Simulation summary

r2SCAN predicts that SrBiFe2O6 (R-3) has an energy of formation of -1.9 eV per atom.
r2SCANh gives Ba2Se2O7 (P2_1/c) an energy of formation of -1.9 eV per atom.
r2SCAN+U gives UCuSr2O6 (P2/m) an energy of formation of -2.8 eV per atom.
PBEsol gives Na4Ba5Pd5 (Pm) an energy of formation of -0.3 eV per atom.
PBE predicts that Sc3LaO6 (P6_3/m) has an energy of formation of -3.5 eV per atom.
HSE06+D3 gives arsenolite (As4O6) (Fd-3m) an energy of formation of -1.2 eV per atom. Measurements on As4O6 (Fd-3m) find a formation enthalpy of -154 kcal/mol for As2O3 (octahedral, 291 K).
r2SCAN gives ThSbSe (P4/nmm) an energy of formation of -1.4 eV per atom.
r2SCAN gives YAgAl (Imm2) an energy of formation of -0.5 eV per atom.
r2SCAN gives Ca3LaSbTe3 (P42/mcm) an energy of formation of -1.8 eV per atom.
r2SCAN gives Hf3Zr2RuSn3 (P63/mcm) an energy of formation of -0.5 eV per atom.
r2SCAN predicts that RhTiLiAs (F-43m) has an energy of formation of -0.6 eV per atom.
r2SCAN predicts that VLiCs2O4 (I-4) has an energy of formation of -2.4 eV per atom.